Simulation summary

When Si replacing Al (SiAl) in theta-Al₂O₃ (space group C2/m) (in its lowest form at each charge) is calculated with hybrid DFT (HSE06) (remark: not checked against measurements), the min eig(P_ij), elastic dipole tensor, q = -1, E_F − E_VBM = 0 (positive for expansion) is -3.6 eV, the P_2 (principal elastic dipole components ordered P_1 ≤ P_2 ≤ P_3, positive = expansive), q = -1, E_F = E_VBM is 5.7 eV and the P_max(q = -1, E_F = E_VBM), largest eigenvalue of the elastic dipole tensor (positive = expansion) is 12.2 eV.

We ran r²SCAN on rescaled RPBE geometries on the H–vacancy complex in Co (space group Fm3̄m) (ferromagnetic) (remark: not checked against measurements; this functional tends to overestimate metals' moments) and found that its log₁₀(N_vac/N_host) for a trapped H fraction of 0.5 at T = 100 °C is -5.8, its log₁₀(N_vac/N_host) for a trapped H fraction of 0.5 at T = 400 °C is -3.7 and its log₁₀(N_vac/N_host) for a trapped H fraction of 0.5 at T = 800 °C is -2.7.